Calculated properties

compound	space group	system	functional	remark	result
H-covered Si(111) with one adatom bound to each topmost Si	-	etch step (*Si)GeH2(OH) → *Si(OH) + GeH2(g) (GeH2 leaving), computational cell spanning 1.15 nm² in the surface plane	r2SCAN+rVV10	the saddle covers only part of the step; so low a frequency is only rough	TS imaginary frequency (lower bound) 156 cm-1
amorphous In2O3	-	hydroxyl's O at interstitial H (charge +1)	r2SCAN with half a core hole	such values missed their lab check; a learned potential made the glass; some sites aren't minima in HSE06; some sites include a lasting rearrangement of the glass	normalized first moment of the O K-edge absorption spectrum over 528–548 eV (1 eV broadening, calibrated to the measured ZnO peak, 16-site average) 539.72 eV; normalized first moment of the O K-edge XAS over 528–548 eV (1 eV broadening, energy axis aligned to the experimental ZnO peak, lowest of 16 sites) 539.02 eV; highest of 16 site-resolved oxygen K-edge absorption centroids (taken from 528 to 548 eV, spectra broadened by 1 eV and calibrated to the experimental ZnO peak) 540.37 eV; O K-edge centroid scatter (1σ, 16 sites) 0.31 eV; 4-site mean of the normalised first moment M_1/M_0 of the O K-edge XAS for absorbers bonded to 2 In (528–548 eV integration window, 1 eV broadening, calibrated against the measured ZnO peak) 539.50 eV; 11-site mean of the normalised first moment M_1/M_0 of the O K-edge XAS for absorbers bonded to 3 In (528–548 eV integration window, 1 eV broadening, calibrated against the measured ZnO peak) 539.79 eV
the gas-phase dissociative ionization e⁻ + SiCl2I → SiClI⁺ + Cl + 2 e⁻	-	-	B2GP-PLYP-D3(BJ)//ωB97X-D3(BJ)	not checked against measurements	0 K thermochemical limit for the reaction 11.89 eV
scandium	P63/mmc, hexagonal	coherent twin boundary on (10-11)	RPBE on r2SCAN geometries	not checked against measurements	planar fault energy 94.3 mJ/m²
Al8Mo3	C2/m, monoclinic	off-center Cl on Mo's site, Mo (2a) site, unit cell with β = 101°	RPBE + defect scattering theory	not checked against measurements; only the initial slope, as a whole at.% may add far less; may not be converged with the cell's size	Δρ_0,avg/c in the dilute limit 4350 μΩ cm per at.%
+2 charge state of the peroxide created when holes self-trap in amorphous InGaZnO4	-	no more than a few Å from an O site at the VB top that originally had one Ga–O bond of 1.79 Å and Zn–O bonds of 1.90 and 2.05 Å, Fermi level at E_c, defect-free film taken as zero	HISS	a learned potential made the glass; not checked against measurements, and a related check on crystals missed; one site in one model	formation energy at charge +2 4.05 eV
Ru2Al3	I4/mmm, tetragonal	Ru interstitial (Ru(i))	RPBE + defect scattering theory	not checked against measurements	Δρ_0,avg/c in the dilute limit 62.6 μΩ cm per at.%
free pair of neutral titanium and bismuth atoms	-	lowest of the calculated electronic states	scalar-relativistic r2SCAN	-	energy of the second-lowest electron configuration found relative to the lowest at r = 1.3 Å 0.97 eV; energy of the second-lowest electron configuration found relative to the lowest at r = 1.4 Å 0.90 eV; energy of the second-lowest electron configuration found relative to the lowest at r = 1.5 Å 0.18 eV; energy of the second-lowest electron configuration found relative to the lowest at r = 1.6 Å 0.29 eV; energy of the second-lowest electron configuration found relative to the lowest at r = 1.8 Å 0.64 eV; energy of the second-lowest electron configuration found relative to the lowest at r = 2 Å 0.09 eV
amorphous HfO2 with 6.7 OH/nm²	-	tetrakis(tert-butoxo)hafnium adsorbed on a full inhibitor layer of butanethiol (bound by BuSH + OH* → C4H9S* + H2O; 3.3 per nm²), cell footprint 1.19 nm²	transition-state theory on optB88-vdW//r2SCAN+rVV10	not checked against measurements; crowded by its periodic images; one patch of a glass that a learned potential made; with estimated vibrations	Arrhenius E_des for intact molecular desorption at 250 °C 1.41 eV; log10 of the rate coefficient for molecular desorption in s⁻¹ at 150 °C 4.0; log10 of the rate coefficient for molecular desorption in s⁻¹ at 250 °C 7.3; log10 of the rate coefficient for molecular desorption in s⁻¹ at 350 °C 9.4
amorphous In-Ga-Zn-O (In:Ga:Zn = 2:1:3)	-	O atom (bonded to 3 In and 1 Zn; 2.83 Å from the defect) at an O vacancy (charge +2; the missing O was bonded to 2 In and 2 Zn; nearest metals Zn at 2.5 Å, Zn at 2.5 Å, In at 2.5 Å, In at 3.0 Å and Zn at 3.1 Å)	LAK on r2SCAN geometries	such values missed their lab check; a learned potential made the glass	¹⁷O quadrupole coupling C_Q (eQV_zz/h) -2.65 MHz
gas-phase dissociative electron attachment e⁻ + ZnCl2(NMe3) → ZnCl2⁻ + NMe3	-	-	PBE0-D3(BJ)//ωB97X-D3(BJ)	not checked against measurements	0 K thermochemical limit for the reaction -0.09 eV
ZnO (P63mc) at a doping level of 1.2×10²¹ cm⁻³ (2.78% substitution of Zn by Nb)	-	periodic array of neutral dopants, at the undoped r2SCAN lattice, site symmetry m, no spin-orbit coupling	r²SCAN	not checked against measurements; another form is close in energy, and other methods may prefer it; dopant states pin the Fermi level, so the carrier count is an estimate	Nb-projected weight of the conduction-band edge 1.1 %; CBM exchange splitting ΔE_ex (minority − majority) 0.028 eV
clean Mo(110)	-	reaction MoO2Cl2 → MoO2Cl* + Cl* at a full inhibitor layer of C6H6 (bound by C6H6 → C6H5* + ½ H2; 2.6 per nm²), less one molecule per cell,, 1.54 nm² supercell, gas pressure 10 Pa	transition-state theory on rev-vdW-DF2//r2SCAN+rVV10	not checked against measurements; with estimated vibrations	base-10 logarithm of the per-site forward rate in s⁻¹ at 400 °C, assuming no reverse reaction 4.2
amorphous In-Ga-Zn-O (In:Ga:Zn = 3:1:2)	-	O atom (bonded to 2 In and 1 Ga; 3.02 Å from the defect) at an O vacancy holding one H (charge +1; as H on metal; the missing O was bonded to 4 In; nearest metals In at 2.0 Å, In at 2.3 Å, In at 2.4 Å, In at 2.4 Å and In at 3.4 Å)	r²SCAN	such values missed their lab check; a learned potential made the glass; the structure isn't a minimum in HSE06; includes a lasting rearrangement of the glass	¹⁷O quadrupole coupling C_Q (eQV_zz/h) 4.44 MHz; EFG asymmetry parameter η 0.89
gas-phase reaction Co(CO)3 → Co(CO)2 + CO	-	-	ωB97M(2)//PBE0-D3(BJ)	this method missed its lab check	ΔH_diss(298 K) of the bond 149.2 kJ mol⁻¹
fluorite calcium fluoride	-	missing Ca atom (VCa), minimum-energy configuration at every charge state	r²SCAN	not checked against measurements	relaxation volume for q = -1, E_F at the VBM 9.4 Å^3; relaxation volume of the defect with charge -1, electron chemical potential at the CBM -1.3 Å^3
gaseous Mo(EtCp)(CO)	-	name: carbonyl(ethylcyclopentadienyl)molybdenum	B2GP-PLYP-D3(BJ)//ωB97X-D3(BJ)	spin-contaminated	VIE 6.53 eV
CsCl-type NiAl Σ3 (112)[1-10] symmetric tilt boundary with Cu replacing Al	-	GB solute coverage = 1.24 atoms nm⁻²	r²SCAN	-	d_min(Cu-Al) 2.44 Å; d_min(Cu-Ni) 2.47 Å; expansion normal to the boundary relative to the clean boundary -0.02 Å
crystalline LaF3	P-3c1	etch reaction LaF3(s) + HCOOH(g) → LaF2(HCOO)(g) + HF(g)	r2SCAN+rVV10	-	overall ΔE per removed atom 4.39 eV
reaction RhH(CO)4⁺(g) → Rh(CO)4(g) + H⁺(g)	-	-	ωB97M-V//ωB97X-D3(BJ)	not checked against measurements	fragmentation energy at 0 K 8.44 eV
initially clean TiN(100) after adsorption of 8.4 Br atoms per nm²	-	removal of one surface atom as TiBr(g), simulation cell with a 0.71 nm² cross-section parallel to the surface	rev-vdW-DF2//r2SCAN+rVV10	not checked against measurements; an upper bound	energy cost of removal at the easiest site found, with any ligands abstracted from the surface 7.27 eV
CuAl	C2/m, monoclinic	Co replacing Al (CoAl), 2d Wyckoff site of Al, cell setting with β = 125°	RPBE	not checked against measurements; it's magnetic in only some functionals	formation energy above that of the most favorable Co site, at the Cu-rich extreme where the formation energy of a native defect falls to zero 1.11 eV; formation energy above that of the most favorable Co site, at the Al-rich extreme where the formation energy of a native defect falls to zero 1.91 eV; formation energy relative to the most stable Co site, at the midpoint of the chemical potential range 1.51 eV
reaction Ru(dmpd)2(g) + 28 O3(g) → Ru(s) + 14 CO2(g) + 11 H2(g) + 28 O2(g)	-	dmpd: 2,4-dimethylpentadienyl	r2SCAN+rVV10//rev-vdW-DF2	this method missed its lab check, putting depositions too far uphill	reaction energy without zero-point or thermal corrections -103.17 eV; Gibbs free energy change at 200 °C for gaseous reactants and products each at 1 bar -120.18 eV; Gibbs free energy change at 300 °C for gaseous reactants and products each at 1 bar -123.42 eV; Gibbs free energy change at 400 °C for gaseous reactants and products each at 1 bar -126.63 eV
nitrogen substituting for oxygen together with added hydrogen near the amorphous Al2O3/amorphous InGaZnO4 interface	-	distance from interface 1 into the amorphous InGaZnO4: 2.5 Å	HSE06	one site in one model; includes a wider rearrangement of the stack; its depth differs with its charge; the passivant doesn't stay bonded at the defect; not checked against measurements	E_b (positive if bound) vs. interstitial H 4.7 Å into amorphous InGaZnO4, E_F at the valence band maximum of amorphous InGaZnO4 -0.26 eV; E_B, positive when bound, relative to interstitial H 4.7 Å deep in amorphous InGaZnO4, E_F at the centre of the amorphous InGaZnO4 gap -0.26 eV
unsupported ultrathin film of rutile-phase TiO2 (P42/mnm) consisting of 6 cation planes parallel to (100)	-	3 adsorbed HCl per face in a 2×2 cell (54 Å²)	r2SCAN+rVV10	not checked against measurements; sensitive to the arrangement of H	cation layer 1–2 spacing (numbering from the higher-E_vac side) 2.305 Å; cation layer 2–3 spacing (numbering from the higher-E_vac side) 2.308 Å; cation layer 3–4 spacing (numbering from the higher-E_vac side) 2.297 Å; cation layer 4–5 spacing (numbering from the higher-E_vac side) 2.310 Å; cation layer 5–6 spacing (numbering from the higher-E_vac side) 2.304 Å
the reaction SiF2N(CH3)2* → N(CH3)2* + SiF2* on Si-terminated NbSi2(10-12)	-	-	harmonic transition-state theory on rev-vdW-DF2	this method missed its lab check on barriers	log10 k_fwd (s⁻¹) at 200 °C 3.4; log10 k_fwd (s⁻¹) at 300 °C 5.2; log10 k_fwd (s⁻¹) at 400 °C 6.5; log₁₀(k_−1/s⁻¹), reverse step, per site with θ = 1 for each reacting adsorbate, T = 300 °C 7.5
addition reaction MoO2Br2 + SiH4 → MoO(SiH3)(OH)Br2 in the gas phase	-	-	ωB97X-D3(BJ)	-	Hirshfeld charge q_Mo in reactant 1 0.83 e; reacting H-Si bond distance in reactant 2 1.48 Å; H-Si Mayer BO (reacting bond, reactant 2) 0.96
carbon atom replacing tellurium in a free-standing 2H-WTe2 monolayer	-	-	rev-vdW-DF2	-	preferred charge state when the Fermi level lies at the middle of the band gap 0.00 e
added Li atom in a-La2O3	-	in charge state +1, mean value across supercells	r²SCAN	a learned potential made the glass	Bader atomic charge of Li at the migration starting point 0.88 e; M_tot (initial state of migration) 0 μB; nearest-neighbour distance of Li in the initial state of migration 1.86 Å; glass strain energy at the initial minimum of the migration path 0.05 eV
monoclinic (P21/c) ZrO2 with Ca on 3.12% of the cation sites and Ta on 6.25% of the cation sites	-	stress-free, one quasi-random Zr29Ta2CaO64 cell	r2SCAN+rVV10	-	ρ 6.049 g/cm3; effective polar phonon frequency ω_eff 345 cm-1
O vacancy near the amorphous HfO2/amorphous Al2O3 interface	-	depth 5.2 Å from interface 2 into amorphous HfO2, site bonded to 4 Hf, E_F at VBM(a-HfO2), relative to gas-phase O2 molecules	HISS	one site in one model; not checked against measurements	formation energy of the defect with charge q = +1 2.45 eV; formation energy of the defect with charge q = 0 6.82 eV; formation energy of the defect with charge q = -1 12.32 eV; formation energy of the defect with charge q = -2 18.16 eV
H at an interstitial site near the interface between HfO2/SiO2 and strained Si0.5Ge0.5(001) (in-plane lattice parameter of Si)	-	6.7 Å into the Si0.5Ge0.5 from interface 1, the upper (001) face of Si0.5Ge0.5 against SiO2, bonded to 1 Ge + 1 Si at charge +1, bonded to 1 Si at charge -1	TASK	one site in one model; includes a wider rearrangement of the stack; its depth differs with its charge; the same calculation in HSE06 missed its lab check	Hubbard U of the defect level, U_eff, with q = 0 as the middle charge state -0.45 eV